Computed values

Calculations on HfZrO in P3m1 with r²SCAN yield an interband ε2 (0.5 eV) of 16, an interband ε2 (0.75 eV) of 15, an interband ε2 (1 eV) of 18, an interband ε2 (1.25 eV) of 17, an interband ε2 (1.5 eV) of 18 and an interband ε2 (2 eV) of 16.
Calculations on Pt2SbTe2 in P63/mmc with r²SCAN+rVV10 yield an interband ε2 (3 eV) of 14 and an interband ε2 (5 eV) of 6.8.
Calculations on TiAu in P4/mmm with r²SCAN yield an interband ε2 (3 eV) of 9.3 and an interband ε2 (5 eV) of 10.
Calculations on Ca3Ag8Zn in R3m with r²SCAN yield an interband ε2 (3 eV) of 4.1 and an interband ε2 (5 eV) of 3.5.
Calculations on Hf2MnAu in P4/mmm with r²SCAN yield an interband ε2 (3 eV) of 11 and an interband ε2 (5 eV) of 9.3.
Calculations on SrIrPt in Imma with r²SCAN yield an interband ε2 (0.5 eV) of 40, an interband ε2 (0.75 eV) of 48, an interband ε2 (1 eV) of 49, an interband ε2 (1.25 eV) of 44, an interband ε2 (1.5 eV) of 43 and an interband ε2 (2 eV) of 21.
Calculations on Co3ZnAl4 in P4/mmm with r²SCAN yield an interband ε2 (0.5 eV) of 54, an interband ε2 (0.75 eV) of 38, an interband ε2 (1 eV) of 36, an interband ε2 (1.25 eV) of 37, an interband ε2 (1.5 eV) of 27 and an interband ε2 (2 eV) of 20.
With r²SCAN, we obtain for Hf2Cu3Au in P4mm an interband ε2 (0.5 eV) of 25, an interband ε2 (0.75 eV) of 23, an interband ε2 (1 eV) of 27, an interband ε2 (1.25 eV) of 26, an interband ε2 (1.5 eV) of 21 and an interband ε2 (2 eV) of 22.
Calculations on Ta2WAu in Cmmm with r²SCAN yield an interband ε2 (0.5 eV) of 57, an interband ε2 (0.75 eV) of 49, an interband ε2 (1 eV) of 51, an interband ε2 (1.25 eV) of 37, an interband ε2 (1.5 eV) of 29 and an interband ε2 (2 eV) of 24.
Calculations on CaPdPtIn in F-43m with r²SCAN yield an interband ε2 (3 eV) of 6.6 and an interband ε2 (5 eV) of 4.5.
Calculations on Y2ScSi2 in P4/mbm with r²SCAN yield an interband ε2 (3 eV) of 12 and an interband ε2 (5 eV) of 9.3.
Calculations on Sc6Pd5Sb in Cmmm with r²SCAN yield an interband ε2 (3 eV) of 6.6 and an interband ε2 (5 eV) of 13.
With r²SCAN, we obtain for Y3Au2In in P4/mmm an interband ε2 (0.5 eV) of 66, an interband ε2 (0.75 eV) of 44, an interband ε2 (1 eV) of 19, an interband ε2 (1.25 eV) of 20, an interband ε2 (1.5 eV) of 17 and an interband ε2 (2 eV) of 14.
With r²SCAN, we obtain for ZrNi4Zn8 in I4/mmm an interband ε2 (3 eV) of 13 and an interband ε2 (5 eV) of 7.3.
Calculations on V3Mo3B4 in Amm2 with r²SCAN yield an interband ε2 (3 eV) of 21 and an interband ε2 (5 eV) of 15.
Calculations on ordered Hf0.5Zr0.5Pd2Zn in P4/mmm with r²SCAN yield an interband ε2 (3 eV) of 11 and an interband ε2 (5 eV) of 11.
With r²SCAN, we obtain for Zr4Ni2Al5 in P2/m an interband ε2 (0.5 eV) of 67, an interband ε2 (0.75 eV) of 50, an interband ε2 (1 eV) of 32, an interband ε2 (1.25 eV) of 28, an interband ε2 (1.5 eV) of 27 and an interband ε2 (2 eV) of 23.
Calculations on Sr2Ag6InGa in C2/m with r²SCAN yield an interband ε2 (0.5 eV) of 111, an interband ε2 (0.75 eV) of 71, an interband ε2 (1 eV) of 39, an interband ε2 (1.25 eV) of 26, an interband ε2 (1.5 eV) of 17 and an interband ε2 (2 eV) of 12.
Calculations on TaRhCu2 in I-4m2 with r²SCAN yield an interband ε2 (3 eV) of 19 and an interband ε2 (5 eV) of 11.
With r²SCAN, we obtain for TaNbCrFe in F-43m an interband ε2 (3 eV) of 23 and an interband ε2 (5 eV) of 17.
Calculations on TaNb4Zn in P4/mmm with r²SCAN yield an interband ε2 (3 eV) of 18 and an interband ε2 (5 eV) of 15.
Calculations on Pt8Zn2Ga in C2/m with r²SCAN yield an interband ε2 (3 eV) of 13 and an interband ε2 (5 eV) of 6.0.
With r²SCAN, we obtain for CrCoH in Pmma an interband ε2 (3 eV) of 25 and an interband ε2 (5 eV) of 7.1.
Calculations on SrPd4Au8 in I4/mmm with r²SCAN yield an interband ε2 (0.5 eV) of 88, an interband ε2 (0.75 eV) of 52, an interband ε2 (1 eV) of 30, an interband ε2 (1.25 eV) of 20, an interband ε2 (1.5 eV) of 18 and an interband ε2 (2 eV) of 13.
Calculations on C15 NaAu2 with r²SCAN yield an interband ε2 (0.5 eV) of 16, an interband ε2 (0.75 eV) of 14, an interband ε2 (1 eV) of 22, an interband ε2 (1.25 eV) of 47, an interband ε2 (1.5 eV) of 22 and an interband ε2 (2 eV) of 5.8.
With r²SCAN, we obtain for Ni9Ga2Te in P4/mmm an interband ε2 (0.5 eV) of 45, an interband ε2 (0.75 eV) of 59, an interband ε2 (1 eV) of 73, an interband ε2 (1.25 eV) of 60, an interband ε2 (1.5 eV) of 43 and an interband ε2 (2 eV) of 25.
With r²SCAN, we obtain for PuZnPN in R-3m an interband ε2 (0.5 eV) of 17, an interband ε2 (0.75 eV) of 19, an interband ε2 (1 eV) of 16, an interband ε2 (1.25 eV) of 13, an interband ε2 (1.5 eV) of 11 and an interband ε2 (2 eV) of 6.9.
Calculations on BaAu4Si in Cmcm with r²SCAN yield an interband ε2 (0.5 eV) of 66, an interband ε2 (0.75 eV) of 67, an interband ε2 (1 eV) of 45, an interband ε2 (1.25 eV) of 33, an interband ε2 (1.5 eV) of 26 and an interband ε2 (2 eV) of 14.
Calculations on Sc2CoRu in Fm-3m with r²SCAN yield an interband ε2 (0.5 eV) of 30, an interband ε2 (0.75 eV) of 31, an interband ε2 (1 eV) of 40, an interband ε2 (1.25 eV) of 34, an interband ε2 (1.5 eV) of 22 and an interband ε2 (2 eV) of 17.
Calculations on LaNiSb3 in Pbcm with r²SCAN yield an interband ε2 (0.5 eV) of 65, an interband ε2 (0.75 eV) of 54, an interband ε2 (1 eV) of 30, an interband ε2 (1.25 eV) of 23, an interband ε2 (1.5 eV) of 20 and an interband ε2 (2 eV) of 16.
With r²SCAN, we obtain for Pd4Cu3Zn2 in P-3m1 an interband ε2 (3 eV) of 8.7 and an interband ε2 (5 eV) of 5.0.
Calculations on Ca2InGe2 in P4/mbm with r²SCAN yield an interband ε2 (0.5 eV) of 24, an interband ε2 (0.75 eV) of 30, an interband ε2 (1 eV) of 24, an interband ε2 (1.25 eV) of 29, an interband ε2 (1.5 eV) of 20 and an interband ε2 (2 eV) of 18.